{"compound": "ordered Mg₀.₂₅Cd₀.₂₅Zn₀.₅O", "space_group": "P-42m", "method": "GGA-PBEsol", "elastic constant C13 [GPa]": 115.7, "elastic constant C33 [GPa]": 146.2, "elastic constant C44 [GPa]": 50.41, "Poisson's ratio (Hill average)": 0.382, "longitudinal speed of sound in a polycrystal [km/s]": 5.622, "transverse speed of sound in a polycrystal [km/s]": 2.457}
{"compound": "Sr₂SCl₂", "space_group": "R-3m", "method": "vdW-DF-cx", "elastic constant C13 [GPa]": 9.75, "elastic constant C33 [GPa]": 18.56, "elastic constant C44 [GPa]": 7.41, "Poisson's ratio (Hill average)": 0.251}
{"compound": "CsCa₂InCl₆", "space_group": "R3", "method": "GGA-PBEsol", "elastic constant C13 [GPa]": 17.36, "elastic constant C33 [GPa]": 29.48, "elastic constant C44 [GPa]": 14.18, "Poisson's ratio (Hill average)": 0.315, "longitudinal speed of sound in a polycrystal [km/s]": 3.550, "transverse speed of sound in a polycrystal [km/s]": 1.844}
{"compound": "Ca₃Ru₂Au", "space_group": "P4/mmm", "method": "GGA-PBEsol", "elastic constant C13 [GPa]": 35.17, "elastic constant C33 [GPa]": 84.56, "elastic constant C44 [GPa]": 25.66, "largest spin moment on one atom [μB]": 0.905, "Poisson's ratio (Hill average)": 0.316}
{"compound": "Mg3CdZn2O6", "space_group": "P3m1", "method": "GGA-PBEsol", "elastic constant C13 [GPa]": 94.92, "elastic constant C33 [GPa]": 170.6, "elastic constant C44 [GPa]": 30.66, "Poisson's ratio (Hill average)": 0.369, "longitudinal speed of sound in a polycrystal [km/s]": 6.076, "transverse speed of sound in a polycrystal [km/s]": 2.765}
{"compound": "MgZn₂S₂Se", "space_group": "P3m1", "method": "GGA-PBEsol", "elastic constant C13 [GPa]": 41.76, "elastic constant C33 [GPa]": 116.2, "elastic constant C44 [GPa]": 20.99, "Poisson's ratio (Hill average)": 0.330, "longitudinal speed of sound in a polycrystal [km/s]": 5.095, "transverse speed of sound in a polycrystal [km/s]": 2.565}
{"compound": "Ba₂Zn₂O₂SeTe", "space_group": "P3m1", "method": "GGA-PBEsol", "elastic constant C13 [GPa]": 30.22, "elastic constant C33 [GPa]": 71.73, "elastic constant C44 [GPa]": 24.17, "Poisson's ratio (Hill average)": 0.299, "longitudinal speed of sound in a polycrystal [km/s]": 3.846, "transverse speed of sound in a polycrystal [km/s]": 2.059}
{"compound": "ordered Ga₀.₅Al₀.₅Se₀.₅S₀.₅", "space_group": "P3m1", "method": "PBEsol+D3(BJ)", "elastic constant C13 [GPa]": 17.45, "elastic constant C33 [GPa]": 42.85, "elastic constant C44 [GPa]": 13.46, "Poisson's ratio (Hill average)": 0.260}
{"compound": "ordered MgBe₂S₁.₅Se₁.₅", "space_group": "P3m1", "method": "HSE06", "elastic constant C13 [GPa]": 37.96, "elastic constant C33 [GPa]": 164.8, "elastic constant C44 [GPa]": 24.60, "Poisson's ratio (Hill average)": 0.291, "longitudinal speed of sound in a polycrystal [km/s]": 6.173, "transverse speed of sound in a polycrystal [km/s]": 3.351}
{"compound": "MgInGaTe4", "space_group": "I-4", "method": "GGA-PBEsol", "elastic constant C13 [GPa]": 21.51, "elastic constant C33 [GPa]": 41.04, "elastic constant C44 [GPa]": 20.63, "Poisson's ratio (Hill average)": 0.269, "longitudinal speed of sound in a polycrystal [km/s]": 3.028, "transverse speed of sound in a polycrystal [km/s]": 1.702}
{"compound": "ZrTaN2", "space_group": "P-3m1", "method": "GGA-PBEsol", "elastic constant C13 [GPa]": 159.3, "elastic constant C33 [GPa]": 651.4, "elastic constant C44 [GPa]": 187.9, "Poisson's ratio (Hill average)": 0.226, "longitudinal speed of sound in a polycrystal [km/s]": 7.077, "transverse speed of sound in a polycrystal [km/s]": 4.213}
{"compound": "CsLaTe₂", "space_group": "P6₃/mmc", "method": "GGA-PBEsol", "elastic constant C13 [GPa]": 18.42, "elastic constant C33 [GPa]": 45.28, "elastic constant C44 [GPa]": 17.31, "Poisson's ratio (Hill average)": 0.275, "longitudinal speed of sound in a polycrystal [km/s]": 2.937, "transverse speed of sound in a polycrystal [km/s]": 1.635}
{"compound": "TiNbMoAl", "space_group": "P4mm", "method": "GGA-PBEsol", "elastic constant C13 [GPa]": 118.6, "elastic constant C33 [GPa]": 221.4, "elastic constant C44 [GPa]": 78.74, "Poisson's ratio (Hill average)": 0.300, "longitudinal speed of sound in a polycrystal [km/s]": 6.222, "transverse speed of sound in a polycrystal [km/s]": 3.327}
{"compound": "Ag₂WTe₄", "space_group": "I-42m", "method": "rVV10", "elastic constant C13 [GPa]": 15.50, "elastic constant C33 [GPa]": 31.34, "elastic constant C44 [GPa]": 12.92, "Poisson's ratio (Hill average)": 0.273}
{"compound": "Hf₂WIn", "space_group": "P4/mmm", "method": "AM05", "elastic constant C13 [GPa]": 111.0, "elastic constant C33 [GPa]": 163.8, "elastic constant C44 [GPa]": 87.22, "Poisson's ratio (Hill average)": 0.295, "longitudinal speed of sound in a polycrystal [km/s]": 4.075, "transverse speed of sound in a polycrystal [km/s]": 2.197}
{"compound": "AcHgO₆I", "space_group": "P312", "method": "GGA-PBEsol", "elastic constant C13 [GPa]": 77.30, "elastic constant C33 [GPa]": 120.8, "elastic constant C44 [GPa]": 43.84, "Poisson's ratio (Hill average)": 0.367, "longitudinal speed of sound in a polycrystal [km/s]": 4.443, "transverse speed of sound in a polycrystal [km/s]": 2.037}
{"compound": "Ba₂VS₂Se₂", "space_group": "I4/mmm", "method": "GGA-PBEsol", "elastic constant C13 [GPa]": 27.30, "elastic constant C33 [GPa]": 99.45, "elastic constant C44 [GPa]": 18.45, "largest spin moment on one atom [μB]": 0.712, "Poisson's ratio (Hill average)": 0.296, "longitudinal speed of sound in a polycrystal [km/s]": 4.324}
{"compound": "CaZnAsCl", "space_group": "R-3m", "method": "LDA", "elastic constant C13 [GPa]": 31.55, "elastic constant C33 [GPa]": 45.21, "elastic constant C44 [GPa]": 22.54, "Poisson's ratio (Hill average)": 0.272}
{"compound": "AgBa2TlI6", "space_group": "R3", "method": "GGA-PBEsol", "elastic constant C13 [GPa]": 16.21, "elastic constant C33 [GPa]": 19.28, "elastic constant C44 [GPa]": 5.23, "Poisson's ratio (Hill average)": 0.410, "longitudinal speed of sound in a polycrystal [km/s]": 2.132, "transverse speed of sound in a polycrystal [km/s]": 0.831}
{"compound": "Zr₂GaC", "space_group": "R-3m", "method": "GGA-PBEsol", "elastic constant C13 [GPa]": 75.56, "elastic constant C33 [GPa]": 214.9, "elastic constant C44 [GPa]": 78.92, "Drude plasma energy (mean over directions) [eV]": 4.082, "Drude plasma energy (in the basal plane) [eV]": 4.631, "Drude plasma energy (along c) [eV]": 2.665}
{"compound": "YMn₂Ga₂", "space_group": "I4/mmm", "method": "GGA-PBEsol", "remark": "not the ground state", "elastic constant C13 [GPa]": 79.41, "elastic constant C33 [GPa]": 162.9, "elastic constant C44 [GPa]": 68.03, "largest spin moment on one atom [μB]": 2.469, "Poisson's ratio (Hill average)": 0.317}
{"compound": "Pt2RhAl", "space_group": "P4/mmm", "method": "HSE12", "elastic constant C13 [GPa]": 189.7, "elastic constant C33 [GPa]": 372.1, "elastic constant C44 [GPa]": 151.1, "Poisson's ratio (Hill average)": 0.290, "longitudinal speed of sound in a polycrystal [km/s]": 5.258, "transverse speed of sound in a polycrystal [km/s]": 2.858}
{"compound": "Mn₂FeAl", "space_group": "P4/mmm", "method": "HSE06", "remark": "doubtful: it relaxed to a cell whose proportions differ from the given one's by over 8%", "elastic constant C13 [GPa]": 68.58, "elastic constant C33 [GPa]": 140.8, "elastic constant C44 [GPa]": 97.80, "largest spin moment on one atom [μB]": 4.075, "Poisson's ratio (Hill average)": 0.204, "longitudinal speed of sound in a polycrystal [km/s]": 5.782}
{"compound": "HfMoGa", "space_group": "I4mm", "method": "HSE06", "elastic constant C13 [GPa]": 111.8, "elastic constant C33 [GPa]": 239.5, "elastic constant C44 [GPa]": 77.79, "Poisson's ratio (Hill average)": 0.297, "longitudinal speed of sound in a polycrystal [km/s]": 4.890, "transverse speed of sound in a polycrystal [km/s]": 2.626}
{"compound": "ZrAl2Ge", "space_group": "I4/mmm", "method": "GGA-PBEsol", "elastic constant C13 [GPa]": 46.68, "elastic constant C33 [GPa]": 205.4, "elastic constant C44 [GPa]": 62.73, "Drude plasma energy (mean over directions) [eV]": 4.566, "Drude plasma energy (in the basal plane) [eV]": 4.199, "Drude plasma energy (along c) [eV]": 5.221}
{"compound": "CoRu₃Ni₄", "space_group": "P4/mmm", "method": "GGA-PBEsol", "elastic constant C13 [GPa]": 215.6, "elastic constant C33 [GPa]": 336.4, "elastic constant C44 [GPa]": 186.4, "largest spin moment on one atom [μB]": 1.779, "Poisson's ratio (Hill average)": 0.299, "longitudinal speed of sound in a polycrystal [km/s]": 6.376}
{"compound": "Ba₂NiZn", "space_group": "R3m", "method": "GGA-PBEsol", "elastic constant C13 [GPa]": 7.05, "elastic constant C33 [GPa]": 22.80, "elastic constant C44 [GPa]": 3.97, "Poisson's ratio (Hill average)": 0.327, "longitudinal speed of sound in a polycrystal [km/s]": 2.360, "transverse speed of sound in a polycrystal [km/s]": 1.196}
{"compound": "MgLaCuP2", "space_group": "P3m1", "method": "r²SCAN", "elastic constant C13 [GPa]": 52.51, "elastic constant C33 [GPa]": 132.1, "elastic constant C44 [GPa]": 43.35, "Poisson's ratio (Hill average)": 0.260, "longitudinal speed of sound in a polycrystal [km/s]": 5.561, "transverse speed of sound in a polycrystal [km/s]": 3.166}
{"compound": "ReNb2S2Se4", "space_group": "P3m1", "method": "rVV10", "elastic constant C13 [GPa]": 21.98, "elastic constant C33 [GPa]": 52.95, "elastic constant C44 [GPa]": 15.87, "largest spin moment on one atom [μB]": 0.559, "Poisson's ratio (Hill average)": 0.308}
{"compound": "IrRh", "space_group": "P-6m2", "method": "GGA-PBEsol", "elastic constant C13 [GPa]": 227.8, "elastic constant C33 [GPa]": 584.9, "elastic constant C44 [GPa]": 98.42, "Poisson's ratio (Hill average)": 0.318, "longitudinal speed of sound in a polycrystal [km/s]": 5.473, "transverse speed of sound in a polycrystal [km/s]": 2.826}
{"compound": "Ga₂AlBN₄", "space_group": "P-42m", "method": "SOGGA", "elastic constant C13 [GPa]": 172.0, "elastic constant C33 [GPa]": 331.8, "elastic constant C44 [GPa]": 187.9, "Poisson's ratio (Hill average)": 0.247, "Vickers hardness (empirical estimate) [GPa]": 21.05, "longitudinal speed of sound in a polycrystal [km/s]": 9.034}
{"compound": "ZrInGa₂", "space_group": "I-4m2", "method": "GGA-PBEsol", "elastic constant C13 [GPa]": 48.66, "elastic constant C33 [GPa]": 185.6, "elastic constant C44 [GPa]": 70.23, "Drude plasma energy (mean over directions) [eV]": 4.918, "Drude plasma energy (in the basal plane) [eV]": 5.074, "Drude plasma energy (along c) [eV]": 4.590}